At the vdW-DF level, Mg2Sb2Se3SI2 (space group Cm) shows a mixing energy relative to MgSbSe2I and MgSbS2I in the C2/m structure of -0.483 meV per atom.